First-principles data

When C<sub>12</sub>H<sub>12</sub>Br<sub>4</sub>N<sub>2</sub>O<sub>4</sub> (C2/c) is calculated with r2SCAN+rVV10 shifted to the HSE06 gap, the refractive index at long wavelengths is 1.77, the electronic permittivity is 3.14, the refractive index at 589 nm is 1.81, the birefringence at long wavelengths is 0.093, the birefringence at 589 nm is 0.102 and the Abbe number is 31.

We ran r2SCAN shifted to the HSE06 gap on Cs2TlGdF6 (Fm-3m, cubic) and found that its refractive index at long wavelengths is 1.57, its electronic permittivity is 2.47, its refractive index at 589 nm is 1.59, its Abbe number is 49, its onset of direct absorption at 1 per μm is 6.40 eV and its theoretical onset above band gap is 0.53 eV.

We ran r2SCAN shifted to the HSE06 gap on AcPa2NpO8 (I-4m2, tetragonal) and found that its refractive index at long wavelengths is 2.62, its electronic permittivity is 6.84, its refractive index at 589 nm is 1.73, its birefringence at long wavelengths is 0.128, its birefringence at 589 nm is 0.171 and its onset of direct absorption at 1 per μm is 1.13 eV.

We ran r2SCAN+U shifted to the HSE06 gap on MnScPaO6 (P312) and found that its refractive index at long wavelengths is 2.27, its electronic permittivity is 5.17, its refractive index at 589 nm is 2.37, its birefringence at long wavelengths is 0.013, its birefringence at 589 nm is 0.012 and its Abbe number is 18.

When Ho<sub>2</sub>O<sub>2</sub>Se (P-3m1) is calculated with r2SCAN shifted to the HSE06 gap, the refractive index at long wavelengths is 2.24, the electronic permittivity is 5.02, the refractive index at 589 nm is 2.31, the birefringence at long wavelengths is 0.036, the birefringence at 589 nm is 0.037 and the Abbe number is 25.

We ran r2SCAN+U shifted to the HSE06 gap on NaCeIn<sub>2</sub>Br<sub>6</sub> (R3) and found that its refractive index at long wavelengths is 1.82, its electronic permittivity is 3.30, its refractive index at 589 nm is 1.86, its birefringence at long wavelengths is 0.016, its birefringence at 589 nm is 0.018 and its Abbe number is 30.

We ran r2SCAN shifted to the HSE06 gap on La<sub>3</sub>LuZr<sub>4</sub>O<sub>14</sub> (R-3m) and found that its refractive index at long wavelengths is 2.03, its electronic permittivity is 4.14, its refractive index at 589 nm is 2.07, its birefringence at long wavelengths is 0.001, its birefringence at 589 nm is 0.002 and its Abbe number is 40.

We ran r2SCAN+U shifted to the HSE06 gap on Y2MoO5 (Pnma) and found that its refractive index at long wavelengths is 2.24, its electronic permittivity is 5.04, its refractive index at 589 nm is 2.31, its birefringence at long wavelengths is 0.049, its birefringence at 589 nm is 0.058 and its onset of direct absorption at 1 per μm is 3.17 eV.